Simulation summary

## Pr2AlRhO6 (#148)
r²SCAN results
heat of formation: -2.9 eV atom⁻¹